First-principles data

formula; method; remark; result
non-crystalline Al0.64La0.28Nb0.08Ox; r2SCAN with HSE06's shift; a learned potential made the glass; "calculated Tauc gap 4.71 eV; refractive index at 633 nm 1.846"
non-crystalline Al0.34Hf0.33Ti0.33Ox; r2SCAN meta-GGA; a learned potential made the glass; static dielectric constant 18.7
amorphous Zr55Y45 oxide; r2SCAN meta-GGA; a learned potential made the glass; static dielectric constant 20.5
non-crystalline Hf0.64Zr0.24Mg0.12Ox; r2SCAN with HSE06's shift; a learned potential made the glass; "calculated Tauc gap 5.33 eV; refractive index at 633 nm 2.095"
non-crystalline Ge–As–Se (17 at.% Ge, 8 at.% As and 75 at.% Se); r2SCAN meta-GGA; a learned potential made the glass; static dielectric constant 8.40
non-crystalline Si-Al-O-N (cation ratio Si:Al = 85:15, N/(N+O) = 0.5); r2SCAN meta-GGA; a learned potential made the glass; static dielectric constant 6.50
amorphous Sn78In14Zn8 oxide; r2SCAN with HSE06's shift; a learned potential made the glass; refractive index at 633 nm 2.081
non-crystalline Y0.73Hf0.14Ta0.13Ox; r2SCAN+rVV10; a learned potential made the glass; "density 6.183 g/cm³; Young's modulus 116 GPa; mean coordination of the cations 6.25; mean bond length 2.231 Å; formation energy -3.73 eV/atom"
non-crystalline Ge–Te–S (39 at.% Ge, 50 at.% Te and 11 at.% S); r2SCAN meta-GGA; a learned potential made the glass; static dielectric constant 21.6
amorphous Fe52B22Co18P8; r2SCAN meta-GGA; a learned potential made the glass; "density 7.246 g/cm³; mean coordination 11.9; mean bond length 2.432 Å; formation energy -0.0650 eV/atom"
non-crystalline La0.4Nb0.36Si0.17Te0.07Ox; r2SCAN+rVV10; a learned potential made the glass; "density 5.100 g/cm³; Young's modulus 74.4 GPa; mean coordination of the cations 5.99; mean bond length 2.200 Å; formation energy -3.15 eV/atom"
non-crystalline Ta0.64La0.31Hf0.05Ox; r2SCAN meta-GGA; a learned potential made the glass; static dielectric constant 21.0
amorphous Ge23S39Se38; r2SCAN+rVV10; a learned potential made the glass; "density 3.282 g/cm³; Young's modulus 12.6 GPa; mean coordination 2.46; mean bond length 2.282 Å; formation energy -0.146 eV/atom"
non-crystalline Si0.821B0.075N0.104:H (33 at.% H, ρ = 2.171 g/cm³); r2SCAN with HSE06's shift; "a learned potential made the glass; this method failed a lab check: refractive index"; refractive index at 633 nm 3.507
amorphous Hf45Ti30Al25 oxide; r2SCAN meta-GGA; a learned potential made the glass; static dielectric constant 17.9
non-crystalline Hf0.57Zr0.32La0.11Ox; r2SCAN with HSE06's shift; a learned potential made the glass; "calculated Tauc gap 5.30 eV; refractive index at 633 nm 2.120"
non-crystalline aluminum yttrium oxide (Y/(Al+Y) = 0.4); r2SCAN+rVV10; a learned potential made the glass; "density 4.041 g/cm³; Young's modulus 121 GPa; mean coordination of the cations 5.25; mean bond length 2.054 Å; formation energy -3.49 eV/atom"
amorphous Ge22Te55Se23; r2SCAN with HSE06's shift; "a learned potential made the glass; this method failed a lab check: Tauc gap, between like materials"; calculated Tauc gap 0.853 eV
amorphous Hf45Ta33Al22 oxide; r2SCAN+rVV10; a learned potential made the glass; "density 7.837 g/cm³; Young's modulus 122 GPa; mean coordination of the cations 5.82; mean bond length 2.013 Å; formation energy -3.37 eV/atom"
non-crystalline Zn0.56Hf0.24Zr0.11In0.09Ox; r2SCAN with HSE06's shift; a learned potential made the glass; refractive index at 633 nm 2.040
non-crystalline Mg0.64Al0.2Si0.16Ox; r2SCAN meta-GGA; a learned potential made the glass; formation energy -2.907 eV/atom
non-crystalline Zr0.57Ti0.23W0.2Ox; r2SCAN meta-GGA; a learned potential made the glass; static dielectric constant 22.0
amorphous Ge34As26Se40; r2SCAN with HSE06's shift; "a learned potential made the glass; this method failed a lab check: Tauc gap, between like materials"; calculated Tauc gap 0.988 eV
non-crystalline HfSrLaOx (Hf:Sr:La = 83:9:8); r2SCAN meta-GGA; a learned potential made the glass; static dielectric constant 19.3